Calculated properties

| compound | case | theory | remark | ¹⁷O quadrupolar coupling constant C_Q [MHz] |
|---|---|---|---|---|
| low-density non-crystalline InGaZnO4 (mass density 4.75 g/cm³) | O atom (bonded to 3 In; 2.87 Å from the defect) at interstitial H (charge -1; as a hydroxyl; nearest metals In at 2.5 Å, Zn at 2.5 Å, In at 2.8 Å, Ga at 2.9 Å and In at 3.0 Å) | HSE06 on r2SCAN geometries | such values missed their lab check; a learned potential made the glass; metals trap two of the electrons, and in HSE06 such forms are almost never as stable as charge +1 | 5.54 |